When As2 Ba1 Pd2 (P4/mmm) is measured, a = 4.346, c = 5.758 Å (CeMg2Si2 type).
Task: estimate the r²SCAN result for As2 Ba1 Pd2 (P4/mmm, tetragonal).
Answer: lattice parameter a 4.375 Å, c-axis length 5.818 Å, ρ 7.456 g/cc, avg. NN distance r_NN 2.741 Å and As–neighbour distance averaged over the 6 closest atoms 2.675 Å

Q: What does PBEsol give for Zn substituting for Al (next to 8 Al, 1 Co and 4 Ti) in Ti2CoAl3 (P4mm) (8.33% Zn)?
A: The lattice parameter a is 2.855 Å, the c-axis length is 10.57 Å, the ⟨d_NN⟩ (dopant site, 13-fold coordination) is 2.818 Å and the relative variation of the volume per atom is -0.371 %.